Simulation summary

Calculations on a Vac_Ga[0] center (site 1 of 3) in tetragonal Al3Ga4ZnSr2 (P-4m2) (30 atoms/cell) with r2SCAN meta-GGA yield a mean outward displacement of first-shell atoms from the defect site of -0.100 Å and a maximum change in position of a host atom of 0.107 Å.
With DFT (PBEsol), we obtain for hexagonal ZnNi3Ta2 (P63/mmc) a second-order elastic constant C33 of 418.1 GPa, a second-order elastic constant C44 of 81.72 GPa, a Poisson's ratio from the Hill-averaged bulk and shear moduli of 0.296, an aggregate compressional wave velocity VP of 5.309 km s⁻¹, a transverse acoustic velocity vT in polycrystalline form of 2.856 km s⁻¹ and an elastic-constant Debye temperature TD of 404.9 K.
Calculations on the (100) surface of AlZrTaO6 (P42nm) (4.7 Å film) with r2SCAN meta-GGA yield a valence band maximum below the vacuum level of 7.91 eV.
Calculations on a Cr_In center (site 1 of 2) in rhombohedral In3Te4 (R-3m) (1 out of 12) with r2SCAN+rVV10 yield a unit cell dimension a of 4.258 Å, a unit cell dimension c of 40.84 Å, an average distance from the impurity site to the 6 nearest atoms of 2.849 Å and a volumetric strain based on volume per atom of -1.237 %.
Calculations on Ca2LuSbO6 (R-3) with MACE-MPA-0 (machine-learned potential) yield a bulk modulus K of 132 GPa.
Calculations on a Br_S center (5-fold site) in monoclinic MgLiCsS2 (C2/m) (1 out of 12) with PET-OMat-S (machine-learned potential) yield a ΔE_sub of 0.80 eV.
With rev-vdW-DF2, we obtain for the (010) surface of Sc4S5Se (C2/m) (5.5 Å film) a valence band maximum below the vacuum level of 5.27 eV.
Calculations on monoclinic Al4GaInSc6N12 (Cm) with r2SCAN meta-GGA yield a mean bond length at the Ga site for 4-fold coordination of 1.969 Å and a mean bond length at the In site for 4-fold coordination of 2.134 Å.